{"compound": "bare Si(100) slab with p(2×2) dimer buckling", "system": "N atom (in C4H10N; bonded to 2 C, and to Si of the surface) of reacted SiH2(NEt2)2 (split into C4H12NSi (on Si) and C4H10N (on Si)), adsorbed at an areal density of 0.42/nm²", "method": "r2SCAN on r2SCAN+rVV10 geometries", "remark": "other products may be lower", "net Bader charge of the nitrogen atom in the ground state [e]": -1.56, "N Bader charge (core-hole state, incl. hole charge) [e]": -1.35, "adsorbate Bader electron gain in the core-hole state (overstates charge transfer)": 0.27}
{"compound": "non-crystalline In-Ga oxide of metal composition In:Ga = 1:5", "system": "O atom (bonded to 3 Ga at 1.85 to 1.91 Å) (the lower in coupling of 2 such), defect-free, melt-quenched sample 5", "method": "r2SCAN with semicore states", "remark": "such values missed their lab check; a learned potential made the glass", "¹⁷O C_Q [MHz]": 5.88}
{"compound": "MoO2Cl2* → MoO2Cl* + Cl* on Mo(321) precovered with 5.4 Si/nm²", "system": "lateral cell area: 1.11 nm²", "method": "harmonic transition-state theory on optB88-vdW//rev-vdW-DF2", "remark": "the same calculation in rev-vdW-DF2 missed its lab check on clean surfaces' barriers; it may split as it lands; the barrier may be too high, as the path starts above the reactants' lowest state; may be too fast, as any rise to the separated fragments isn't counted", "log10(k1/s⁻¹), forward step, T = 200 °C": 7.2, "log10(k1/s⁻¹), forward step, T = 300 °C": 8.3, "log10(k1/s⁻¹), forward step, T = 400 °C": 9.1}
{"compound": "solid Hg(C9H18NS2)2 (C9H18NS2 has SMILES CC(C)CN(CC(C)C)C(=S)[S-])", "system": "molecular crystal, sp. gr. C2/c, Z(primitive) = 4", "method": "r2SCAN-D4//rev-vdW-DF2", "remark": "the same calculation in rev-vdW-DF2 missed its lab check on differences between like compounds", "sublimation energy at 0 K without ZPE [kJ/mol]": 159.8, "heat of sublimation at 298 K (approximated as static energy − 2RT) [kJ/mol]": 154.8, "D4 London dispersion contribution to the sublimation energy (no vibrations) [kJ/mol]": 104.8}
{"compound": "Ir(111), with a quarter layer of O in fcc hollows (2×2)", "system": "surface Ir atom (bonded to O and 9 Ir, and to Br of the adsorbate; 1.1 Å below the adsorbate-free surface's top heavy atom; one of 3 alike) beside reacted SiBr4 (split into Br2Si (on Ir and O) and 2 × Br (on Ir)), coverage 0.98 per nm²", "method": "RPBE ΔSCF on r2SCAN+rVV10 geometries", "remark": "its lab check passed, but had no case like this; other products may be lower", "binding energy of the Ir 4f7/2 photoemission line (zero at the Fermi level, calibrated using one measured line) [eV]": 60.68, "Ir 4f7/2 core-level shift with respect to the substrate line [eV]": -0.13}
{"compound": "amorphous In-Ga oxide (In:Ga = 2:1)", "system": "14 non-hydroxyl O atoms (those within 4 Å of the defect) at interstitial H (charge +1; as a hydroxyl; nearest metals In at 2.3 Å, Ga at 2.4 Å, Ga at 2.7 Å, In at 3.0 Å and In at 3.2 Å)", "method": "r²SCAN", "remark": "not checked against measurements; a learned potential made the glass; without the cell's charged background, about 0.2 eV higher per unit of positive charge", "average initial-state O 1s core-level binding energy shift relative to the same atoms in the defect-free structure [eV]": 0.15}
{"compound": "single W adatom on a coherently strained Nb bilayer on a substrate of Ta(110)", "method": "r2SCAN+rVV10", "remark": "this method missed its lab check on metal adatoms; the added element's arrangement is assumed", "energy of adsorption from the free atom (negative for stable adsorption) [eV]": -5.865}
{"compound": "amorphous mixed oxide of indium, gallium and zinc in the atomic proportions 5:1:6", "system": "O atom (neighbours Zn at 1.91 Å (which has 4 O), In at 2.06 Å (5 O), In at 2.16 Å (6 O)), quenched, defect-free, sample ID 7, 1 eV broadening applied, energy calibrant: measured ZnO peak", "method": "r2SCAN with a full core hole", "remark": "such values missed their lab check; a learned potential made the glass", "leading-edge position of the O K-edge XAS at σ_abs = 0.25 Mb [eV]": 531.57, "O K-edge XAS centroid (528–548 eV) [eV]": 538.10, "O K-edge NEXAFS peak position (1st of 2) [eV]": 534.0, "O K-edge absorption peak energy (2nd of 2 peaks) [eV]": 538.8}
{"compound": "the reaction Al(N(CH3)2)(acac)* → Al(acac)* + N(CH3)2* on Al-terminated NiAl(100)", "system": "acac: acetylacetonate", "method": "harmonic transition-state theory on r2SCAN+rVV10//rev-vdW-DF2", "remark": "the same calculation in rev-vdW-DF2 missed its lab check on barriers", "log10(k1/s⁻¹), forward step, T = 200 °C": 1.3, "log10(k1/s⁻¹), forward step, T = 300 °C": 3.3, "log10(k1/s⁻¹), forward step, T = 400 °C": 4.7, "log10 of the backward rate constant in site⁻¹ s⁻¹ at 300 °C and unit coverages": 7.1}
{"compound": "α-quartz SiO2", "space_group": "P3_221", "system": "Ga-for-Si substitution paired with an As-for-Si substitution, charge -1, spin 1/2, about C1 symmetry, nucleus: O with 1 Si at 1.62 Å and 1 As at 1.75 Å, 1.75 Å from the atom with the most spin", "method": "DD-PBE0 on HSE06 geometries", "remark": "this charge is never the stable one", "¹⁷O A_iso [MHz]": -37.1, "¹⁷O anisotropic HFCC A_aniso (A∥ = A_iso + 2A_aniso) [MHz]": -6.83, "¹⁷O quadrupole coupling constant [MHz]": -7.89, "∫(ρ↑ − ρ↓) dV over the atom's Voronoi cell [electrons]": 0.036}
{"compound": "Li_i in amorphous HfAl2O5", "system": "total charge +1, sample mean over the set of cells", "method": "RPA on r2SCAN's orbitals", "remark": "not checked against measurements; a learned potential made the glass; from 1 of 2 cells", "migration-barrier difference from r2SCAN for moving 10 Å out of the lowest-energy site [eV]": 0.12}
{"compound": "diamond(100)-(2×1), with one H on each dimer atom", "system": "etch step (*C)2(*CH)CH + HF(g) → (*C)2CHF + *CH2 (HF breaking the C-C dimer bond), 1.01 nm² slab model", "method": "HSE06-D3(BJ)//r2SCAN+rVV10", "remark": "not checked against measurements", "reactant adsorption energy (negative if bound) [eV]": -0.14, "E(product) − E(separated reactants) [eV]": 1.53}
{"compound": "bare Si(001)-(2×1) surface, biaxial strain −1.5%", "system": "reaction Ga (adatom) + Si (top layer) → Ga (top layer) + Si (adatom) (an adatom's exchange into the top layer), lateral cell area of 2.29 nm²", "method": "transition-state theory on r2SCAN+rVV10", "remark": "not checked against measurements", "log10(k/s⁻¹) at 400 °C": 0.5, "log10(k/s⁻¹) at 600 °C": 3.4, "log10(k/s⁻¹) at 800 °C": 5.2, "log10(k/s⁻¹) at 1000 °C": 6.4}
{"compound": "reaction Ru(MeCp)2* → Ru(cyclo[C(CH2)CHCHCHCH])(MeCp)* + H* on Ru(0001) precovered with 7.5 CO per nm²", "system": "lateral cell area: 1.59 nm²", "method": "RPBE//rev-vdW-DF2", "remark": "the reactant is unbound in this method, so this means little", "forward barrier Ea,fwd, referenced to the adsorbed reactant [eV]": 0.47}
{"compound": "regular Si atom (as a self-trapping site) near the interface of HfO2/SiO2 on Si(001)", "system": "2.5 Å into the amorphous SiO2 from interface 4, the lower (001) face of Si against SiO2, at a site bonded to 4 O, Fermi level at the VBM of Si", "method": "HISS", "remark": "one site in one model; not checked against measurements", "E_f(0) vs. as-built neutral site [eV]": 0.00}
{"compound": "β-Ga2O3", "system": "H interstitial paired with a Ga monovacancy, Ga site with 4 O ligands, mean bond length 1.84 Å, net spin moment 1 μB when the charge is -1 and 0 μB when it is -2, metastable geometry at charge -2", "method": "DD-r2SCAN", "remark": "the host also self-traps holes; such values missed their lab check", "Eem^vert (h⁺ capture, initial q = -2) [eV]": 1.74, "vertical absorption energy for exciting a valence band electron to the defect at charge -1 [eV]": 4.45}
{"compound": "Mo(N(CH3)2)4(NH3)(ads) → Mo(N(CH3)2)4(NH2)(ads) + H(ads) on the Mo/N-terminated β-Mo2N(001) surface", "method": "r2SCAN+rVV10//rev-vdW-DF2", "remark": "the same calculation in rev-vdW-DF2 missed its lab check; may include the slab's own magnetism; the barrier may be far too high, as the path may not begin at the reactant's lowest pose; only an estimate, as no saddle converged", "forward barrier Ea,fwd, referenced to the adsorbed reactant [eV]": 0.45}
{"compound": "bare TiN(100)", "system": "Br atom (bonded to Si, and to Ti of the surface; one of 4 alike) of intact adsorbed SiBr4, coverage 0.86 per nm²", "method": "PBEsol ΔSCF on r2SCAN+rVV10 geometries", "remark": "its lab check passed, but had no case like this; partly dissociated, with a bond stretched by over 18%; at best metastable, as a reacted form is lower", "binding energy of the Br 3d5/2 photoemission line (zero at the Fermi level, calibrated using one measured line) [eV]": 68.72}
{"compound": "gas-phase dissociative electron attachment e⁻ + WO2(NEt2)2 → WO(NEt2)2 + O⁻", "method": "PBE0-D3(BJ)//ωB97X-D3(BJ)", "remark": "not checked against measurements", "thermochemical threshold at 0 K [eV]": 5.81}
{"compound": "polar o-Hf0.5Zr0.5O2 with 18.8% of the cations replaced by Tb and 4.69% of the O sites left vacant as compensation", "system": "relaxed lattice parameters and positions (zero stress), one Hf13Zr13Tb6O61 SQS, no configurational averaging", "method": "HSE06", "remark": "the polar phase is strongly distorted; a more distorted form of the stress-free polar phase is lower", "mean static relative permittivity at constant strain": 24.3, "static relative permittivity εr along the long axis a at constant strain": 20.9, "static dielectric constant along b at fixed strain": 23.7, "polar-axis (c) static dielectric constant, strain-clamped": 28.2}
{"compound": "baddeleyite (ZrO2)", "system": "N-for-O substitution paired with a F-for-O substitution, charge -1, spin 1/2, on the O site with 4 Zr at a mean 2.21 Å and the O site with 3 Zr at a mean 2.09 Å, about C1 symmetry, nucleus: Zr with 7 O at 2.05 to 2.30 Å, 3.3 Å from the atom with the most spin", "method": "PBEsol on HSE06 geometries", "remark": "hardly checked against measurements for such a metal; much of the isotropic part may be the PAW potential's error; the isotropic part is numerically unsure by about 3 MHz; the orbital term is left out, and may be large; the isotropic part lacks core polarization", "isotropic ⁹¹Zr HFCC [MHz]": 10.3}
{"compound": "two adjacent substitutional Cl atoms on S sites within the same S layer of suspended single-layer 2H-MoS2", "method": "rev-vdW-DF2", "remark": "such values missed their lab check", "(-/0) CTL above the VBM [eV]": 2.01, "(-/0) CTL below the CBM [eV]": -0.28, "Fermi-level position of the 0/-1 charge-state transition, with the vacuum level as zero [eV]": -4.15}
{"compound": "monoclinic HfO2", "space_group": "P21/c", "system": "Al on Hf's site next to Ta on Hf's site, charge 0, atom: O with 1 Al at 2.02 Å, 1 Ta at 2.05 Å and 1 Hf at 2.13 Å, 2.0 Å from the defect", "method": "HSE06 ΔSCF on r2SCAN geometries", "remark": "such values missed their lab check", "oxygen 1s core-electron binding energy minus its value at the same site in the defect-free lattice [eV]": 0.04, "O 1s XPS chemical shift vs. the mean of all oxygen sites in the defect-free crystal [eV]": -0.22}
{"compound": "wurtzite ZnO", "space_group": "P63mc", "system": "Se on O's site, in its lowest form at each charge", "method": "r²SCAN", "remark": "not checked against measurements", "relaxation volume (charge state +2, electron reservoir at the VBM) [Å^3]": 22.1, "relaxation volume (charge state +2, electron reservoir at the CBM) [Å^3]": 25.3, "biaxial strain coefficient of the formation energy ((001) plane, tensile strain positive) in charge state +2, Fermi energy at the valence-band maximum [meV/%]": -270, "strain derivative of the defect formation energy for uniaxial stress along [100] (tensile strain positive), charge state +2, EF at the VBM, minimum over defect orientations [meV/%]": -84, "formation energy change per unit tensile strain under [100] uniaxial stress, highest value over orientations, q = +2, EF at the valence band maximum [meV/%]": -64}
{"compound": "Ti(OiPr)4 adsorbed on bare rutile TiO2(110)", "system": "coverage 0.65 per nm², intact", "method": "r2SCAN+rVV10", "remark": "at best metastable, as a reacted form is lower in r2SCAN+rVV10", "E_def(surface) [eV]": 0.71, "adsorbate preparation energy [eV]": 0.68, "adsorbate-surface interaction energy E_int at the adsorbed geometry [eV]": -4.05, "change in nonlocal dispersion energy on adsorption [eV]": -1.13}
{"compound": "Cl on O's site in amorphous InGaZnO4 (cooled at 270 K/ps)", "system": "at an O site originally bonded to Ga at 1.90 Å, Ga at 2.04 Å, In at 2.12 Å, In at 2.30 Å", "method": "r²SCAN", "remark": "a learned potential made the glass; not checked against measurements; one site in one model; includes a lasting rearrangement of the glass", "Fermi level, counted upwards from the conduction band minimum, at which the ion takes two electrons and parts into a neutral O vacancy and a distant ion (charge +1) [eV]": 0.45}
{"compound": "sapphire (Al2O3)", "system": "Zn-for-Al substitution paired with a Zn-for-Al substitution, charge 0, spin 1, about Ci symmetry, nucleus: O with 3 Al at 1.83 to 1.94 Å and 1 Zn at 1.91 Å, 3.01 Å from the atom with the most spin, mean of 2 alike", "method": "HSE06", "remark": "HSE06, which gave the structure, may spread the hole too far", "¹⁷O A_iso [MHz]": -3.63, "¹⁷O anisotropic HFCC A_aniso (A∥ = A_iso + 2A_aniso) [MHz]": -3.74, "¹⁷O quadrupole coupling constant [MHz]": 2.40, "quadrupolar asymmetry parameter ηQ": 0.53, "∫(ρ↑ − ρ↓) dV over the atom's Voronoi cell [electrons]": 0.041, "net s-electron spin within the atom's projector augmented-wave sphere [electrons]": 0.001}
{"compound": "H loss from SiH3CH3* to give SiH2CH3* and H* on the Si-terminated (110) facet of Mo3Si already carrying 8.9 Cl adatoms per nm²", "system": "lateral cell area: 1.35 nm²", "method": "rev-vdW-DF2", "remark": "this method missed its lab check on clean surfaces' barriers; the layer rearranges into a higher form than its reference, and a lower one may exist; only an estimate, as no saddle converged; it binds differently on the clean surface", "change in transition-state energy from the clean surface, with both energies relative to the gas [eV]": 1.87}
{"compound": "cubic GaP", "system": "Re-for-Ga substitution, charge-state-specific ground-state geometry", "method": "HSE06", "remark": "not checked against measurements", "defect level E(0/-1) − Ev, hydrostatic strain with ΔV/V₀ = -1.5% [eV]": 1.858, "defect level E(0/-1) − Ev, hydrostatic strain with ΔV/V₀ = +1.5% [eV]": 1.861, "Ev-referenced 0/-1 charge-state transition energy at -2% biaxial strain in the (001) plane, most favourable orientation [eV]": 1.731, "Ev-referenced 0/-1 charge-state transition energy at +2% biaxial strain in the (001) plane, most favourable orientation [eV]": 1.669, "(0/-1) charge transition level above the VBM at -1% strain under uniaxial stress along [110], most favorable defect orientation [eV]": 1.785, "(0/-1) charge transition level above the VBM at +1% strain under uniaxial stress along [110], most favorable defect orientation [eV]": 1.795}
{"compound": "an extra Ni atom in amorphous Si4O5N2", "system": "charge +1, Fermi level at mid-gap, mean over cells' lowest sites", "method": "HSE06 on r2SCAN geometries", "remark": "not checked against measurements; a learned potential made the glass", "incorporation energy relative to an isolated Ni atom [eV]": -2.41}
{"compound": "h-BN", "system": "N monovacancy paired with a C-for-B substitution, at the measured lattice, charge -1, spin 1/2, about C1 symmetry, nucleus: B with 2 N at 1.44 to 1.54 Å and 1 C at 1.71 Å, 1.71 Å from the atom with the most spin", "method": "HSE06", "remark": "this charge is never the stable one; in a test radical the isotropic part was over 25% off the all-electron value", "A(¹¹B) principal value (smallest in magnitude) [MHz]": -21.0, "boron-11 HFC principal value (second largest in magnitude) [MHz]": -25.4, "¹¹B principal hyperfine component Azz (largest in magnitude) [MHz]": -29.1, "core-polarization contribution to the ¹¹B isotropic hyperfine coupling constant [MHz]": -1.48}
{"compound": "SiH3N(CH3)2 adsorbed on Ni/Si-terminated NiSi(111) precovered with 8.6 CO per nm²", "system": "1.16 nm² cell", "method": "r2SCAN+rVV10//rev-vdW-DF2", "remark": "the same calculation in rev-vdW-DF2 missed its lab check on clean surfaces; the surface itself rearranges; an adsorbed state may be short-lived; it may split as it lands; it binds differently on the clean surface", "ΔE_ads relative to the clean surface (positive = weaker adsorption) [eV]": 0.92}